Computed values

tetragonal Sc$_{5}$Co$_{4}$Cu(110) surface [P4/mmm, No. 123] (d$_{slab}$ = 8.7 Å) was studied in hybrid DFT (HSE06) (remark: doubtful: it includes the strain energy of another functional's geometry), where its surface energy γ equals 1.90 J m⁻².
γ′-Pt$_{3}$Al(311) surface (d$_{slab}$ = 4.7 Å) was studied in hybrid DFT (HSE06) (remark: doubtful: it includes the strain energy of another functional's geometry), where its surface energy γ equals 1.97 J m⁻².
trigonal Ni$_{3}$Au$_{2}$CuSn$_{6}$(10-10) surface [P-3m1, No. 164] (d$_{slab}$ = 7.0 Å) was studied in PET-OMat-S (machine-learned potential), where its surface energy γ equals 0.76 J m⁻².
monoclinic Zn$_{2}$ZrF$_{8}$(001) surface [C2/m, No. 12] (d$_{slab}$ = 12.8 Å) was studied in DFT-PBEsol, where its surface energy γ equals 0.09 J m⁻².
Within DFT (r2SCAN), orthorhombic BaZnInGa$_{2}$(100) surface [Imm2, No. 44] (d$_{slab}$ = 11.3 Å) is found to have a surface energy γ of 0.74 J m⁻².
tetragonal Mn$_{2}$CrGeN(100) surface [I4/mcm, No. 140] (d$_{slab}$ = 10.3 Å) was studied in DFT (r2SCAN) (remark: doubtful), where its surface energy γ equals 1.14 J m⁻².
The (11-20) surface of Rh3Co4 [R-3m] (6.5 Å film) was studied in PET-OMat-S (machine-learned potential), where its surface energy γ equals 2.28 J m⁻².
Within r²SCAN+D4, trigonal SrZnBiH(11-20) surface [P3m1, No. 156] (d$_{slab}$ = 9.0 Å) is found to have a surface energy γ of 0.65 J m⁻².
Within PBEsol+U, layered perovskite Sr$_{2}$TiO$_{4}$(001) surface (d$_{slab}$ = 6.3 Å) (remark: doubtful: it includes the strain energy of another functional's geometry) is found to have a surface energy γ of 0.74 J m⁻².
monoclinic Ni$_{3}$Sb$_{2}$As$_{2}$(010) surface [P2$_{1}$/c, No. 14] (d$_{slab}$ = 15.9 Å) was studied in BEEF-vdW (remark: doubtful: it includes the strain energy of another functional's geometry), where its surface energy γ equals 0.78 J m⁻².
Within r²SCAN+SOC, tetragonal Ca$_{3}$Y(110) surface [P4/nmm, No. 129] (d$_{slab}$ = 8.0 Å) (remark: doubtful: it includes the strain energy of another functional's geometry) is found to have a surface energy γ of 0.59 J m⁻².
TlCO2H(001) surface [Pnna] (8.7 Å thin film) was studied in DFT-PBEsol, where its surface energy γ equals 0.23 J m⁻².
Within PET-OMat-S (machine-learned potential), tetragonal Pd$_{4}$As(001) surface [P-42$_{1}$c, No. 114] (d$_{slab}$ = 8.5 Å) is found to have a surface energy γ of 1.30 J m⁻².
Within N12, the (010) surface of Ti5NbCo6 [Immm] (9.7 Å film) (remark: doubtful: it includes the strain energy of another functional's geometry) is found to have a surface energy γ of 2.81 J m⁻².
orthorhombic Ta$_{5}$Ru$_{6}$Pt(010) surface [Immm, No. 71] (d$_{slab}$ = 10.2 Å) was studied in MACE-MPA-0 (machine-learned potential), where its surface energy γ equals 2.30 J m⁻².
Within HSE12s, the (100) surface of V2MoB4 [Immm] (6.0 Å film) (remark: doubtful: it includes the strain energy of another functional's geometry) is found to have a surface energy γ of 3.82 J m⁻².